{"formula": "B2 LuCd", "case": "(110) slab, 7.7 Å thick", "xc": "rev-vdW-DF2", "DOS within ~0.2 eV of E_F [states/eV per atom]": 0.968}
{"formula": "tetragonal YCuBC", "sg": "#129", "case": "(100) slab, 3.5 Å thick", "xc": "r2SCAN", "calculated energy band gap [eV]": 0.00}
{"formula": "trigonal Ga2TeSe", "sg": "#156", "case": "two-dimensional structure, 1 monolayer", "xc": "PBEsol+D3(BJ)", "cleavage energy [J/m^2]": 0.50}
{"formula": "PdNiAuIn", "sg": "Pmmm", "case": "neutral Au vacancy, 32-atom cell, from the pure elements", "xc": "SevenNet-l3i5 (machine-learned potential)", "defect formation energy [eV]": 1.12}
{"formula": "tetragonal Ba2GaBi5", "sg": "#107", "case": "lead dopant on a bismuth site (12-fold site), 1 out of 20", "xc": "PBEsol", "remark": "doubtful", "substitutional energy [eV]": 0.03}
{"formula": "monoclinic Ge6Si5C", "sg": "#6", "case": "phosphorus dopant on a silicon site (site 2 of 5), 1 out of 10", "xc": "PET-MAD-S 1.6 (machine-learned potential)", "substitutional energy [eV]": 0.02}
{"formula": "trigonal ZrPt3Se5Te3", "sg": "#156", "case": "sulfur dopant on a selenium site (site 5 of 5), 1 out of 15", "xc": "r2SCAN+rVV10", "lattice parameter along the a axis [Å]": 3.853, "lattice constant c [Å]": 22.28, "avg. dopant–NN distance (3 neighbors) [Å]": 2.585, "volume change per atom [%]": -0.235}
{"formula": "YScPd2", "sg": "Fm-3m", "xc": "PBEsol", "V/N [Å^3/atom]": 19.1}